When Mg4 Y1 Zn2 [Cmmm] is calculated with r2SCAN, the ε2 at 3 eV excluding the intraband (Drude) term is 9.4 and the ε2 at 5 eV excluding the intraband (Drude) term is 2.8.
We ran r2SCAN+SOC on C17H14ClNO [P21] and found that its valence-band spin-splitting energy is 0.00 meV and its conduction band spin-splitting energy is 0.00 meV.
When TlNiTc2O8 [C2/m] is calculated with r2SCAN+U, the electric field gradient (EFG) Vzz at technetium nuclei is 7.74 ×10²¹ V/m², the asymmetry parameter of the electric field gradient at Tc is 0.57, the absolute value of eQV_zz/h at the technetium nucleus is 24.1 MHz and the highest nuclear quadrupole resonance frequency of technetium is 3.91 MHz.
When the Mössbauer hyperfine parameters of 99Ru in B2 Ca1 Ir1 Ru1 [I-4m2] is calculated with r2SCAN, the Ru isomer shift relative to Ru metal is -0.19 mm/s, the eQV_zz(Ru) is 0.90 mm/s, the electric field gradient (EFG) Vzz at ruthenium nuclei is 11.6 ×10²¹ V/m² and the asymmetry parameter of the electric field gradient at Ru is 0.00.